Al4MgO7 (C2/c), neutral Al(i), 48-atom cell
functional: TM
net spin magnetic moment per cell: 1 Bohr magnetons
maximum site-projected spin moment: 0.127 Bohr magnetons

K2Ca2SbBi (P4mm)
functional: r2SCAN
theoretical largest energy gap near the Fermi level: 1.734 eV
theoretical energy separation between the highest filled and lowest empty states: 1.734 eV

SiO2 (P212121), Zn substituting for Si (site 2 of 2), 1 in 8
functional: PBEsol
net spin magnetic moment per cell: 2 Bohr magnetons
maximum site-projected spin moment: 0.278 Bohr magnetons

Rh5Pd (P4/mmm), (110) surface, 3.8 Å film
functional: HSE06
average DOS within approximately ±0.2 eV of the Fermi level: 1.339 states/eV per atom

BaCl2O6 (Fdd2), (010) surface plane, 10.0 Å film
functional: HSE06
electron affinity: 1.0 eV

Sn3Te (P4/mmm), (110) surface, 12.3 Å film
functional: v2-sregTM
remark: doubtful
average DOS within approximately ±0.2 eV of the Fermi level: 0.458 states/eV per atom

AgF6V (P42/mcm), neutral Vac(F) (site 2 of 2), 32-atom cell, from the pure elements
functional: PBEsol
remark: doubtful
energy of formation: 2.8 eV

LaAlGe (P63/mmc), Sr substituting for La (site 1 of 2), 1 in 12
functional: MACE-MPA-0 (machine-learned potential)
substitution energy E_sub: 0.9 eV

TiNbWO8 (Amm2), Ta substituting for Nb, 1 in 4
functional: PBEsol
remark: doubtful: two programs disagree under PBEsol
substitution energy E_sub: -0.7 eV

Sn2SrTe3 (C2/m), S(Te) (site 1 of 2), 1 in 15
functional: r2SCAN
remark: doubtful: the cells may differ in a second way, such as a distortion that only some of them made, so their differences needn't come from the stated change
cell parameter a: 8.033 Å
b: 13.77 Å
c: 4.637 Å
⟨dNN⟩ (dopant site, 6-fold coordination): 3.164 Å
atomic volume change ΔΩ/Ω0: 0.052 %

Al2Ga3N6Sc (P-4m2), neutral V(Ga) (site 1 of 2), 48-atom cell, from the pure elements
functional: r2SCAN
remark: doubtful: the cell, or its vacuum, may be too small for this result
energy of formation: 6.8 eV

Mo4TaTi (Cmmm), (010) surface plane, 4.8 Å film
functional: r²SCAN+SOC
remark: doubtful
average DOS within approximately ±0.2 eV of the Fermi level: 1.786 states/eV per atom